Calculated properties

- AlAs4BIn2 (space group Amm2): PBEsol+D3(BJ) (remark: doubtful: it includes the strain energy of another functional's geometry) energy of formation 0.0 eV per atom
- Ca3CuPd (space group P2_1/m): PET-OMAD-S (machine-learned potential) energy of formation -0.3 eV per atom
- Sc3CoGa (space group P63/mmc): DFT-r2SCAN energy of formation -0.3 eV per atom
- GeNiO2 (space group P4/nmm): DFT (LDA) energy of formation -1.1 eV per atom
- BNi4 (space group R-3m): WC (remark: doubtful: it includes the strain energy of another functional's geometry) energy of formation 0.0 eV per atom
- CsCdCoH6 (space group P312): rSCAN (remark: doubtful: it includes the strain energy of another functional's geometry) energy of formation -0.1 eV per atom
- TaNbAsSb (space group Cm): DFT-r2SCAN energy of formation -0.4 eV per atom
- BeTe4Zn3 (space group I-42m): vdW-DF3-opt1 energy of formation -0.4 eV per atom
- Ti3Si5C8 (space group P3m1): DFT-r2SCAN energy of formation -0.3 eV per atom
- MoCu3 (space group Pmmn): BEEF-vdW energy of formation 0.4 eV per atom
- MoSe2Te4V2 (space group P3m1): PET-OMat-S (machine-learned potential) (remark: doubtful: it includes the strain energy of another functional's geometry) energy of formation -0.4 eV per atom
- K2AgF3 (space group P-3m1): WC energy of formation -2.2 eV per atom
- LaZnGa (space group C2/m): PET-OMat-S (machine-learned potential) energy of formation -0.6 eV per atom
- Co4InNi (space group P-6m2): DFT-HSE06 (remark: doubtful) energy of formation 0.0 eV per atom
- CoFe8Pt3 (space group P2/m): SevenNet-0 (machine-learned potential) energy of formation -0.1 eV per atom
- Ag7Pb (space group Fm-3m): SevenNet-0 (machine-learned potential) energy of formation 0.0 eV per atom
- Al9CoRuTa (space group R3): SOGGA (remark: doubtful: it includes the strain energy of another functional's geometry) energy of formation -0.2 eV per atom
- AsFe3 (space group Pm-3n): DFT-PBEsol energy of formation -0.1 eV per atom
- Cu2CdSiS3Te (space group Cm): PET-MAD-S 1.6 (machine-learned potential) energy of formation -0.5 eV per atom
- AgCu3Sn3 (space group I4mm): DFT-HSE06 energy of formation 0.1 eV per atom
- AsAu3Se4 (space group P-43m): MS2 (remark: doubtful: it includes the strain energy of another functional's geometry) energy of formation 0.2 eV per atom
- Cl6K2ScTl (space group R3), R3 site ordering, fraction of unlike pairs = 30%: DFT-HSE06 energy of formation -2.0 eV per atom
- CaO5SrTe (space group P1): DFT-r2SCAN energy of formation -2.3 eV per atom
- Cd3N2 (space group P-3m1): DFT-HSE06 (remark: doubtful: it includes the strain energy of another functional's geometry) energy of formation 0.7 eV per atom [experimental value: Cd3N2 (anti-Tl2O3 type, Ia-3): formation enthalpy = 0.336 eV/atom]
- Ag2Ir5 (space group I4/mmm): DFT-HSE06 energy of formation 0.1 eV per atom
- NaSbSe2 (space group R-3m): DFT-PBEsol energy of formation -0.6 eV per atom
- Co2Cu2MoTi3 (space group P4mm): DFT (LDA) (remark: doubtful: it includes the strain energy of another functional's geometry) energy of formation -0.1 eV per atom
- BaHSe2V (space group P4/mmm): LAK (remark: not the ground state; doubtful: it includes the strain energy of another functional's geometry) energy of formation -1.1 eV per atom
- LiO6PbTi2 (space group C2/c): DFT-r2SCAN energy of formation -2.6 eV per atom
- Ge3Ru4Ta (space group I4/mmm): DFT (LDA) (remark: doubtful: it includes the strain energy of another functional's geometry) energy of formation -0.3 eV per atom
- Ti6ScInN2 (space group P4/mmm): PET-OMAD-S (machine-learned potential) energy of formation -0.9 eV per atom
- NbS6SnZr (space group P-31c): r2SCAN+D3(BJ) energy of formation -1.2 eV per atom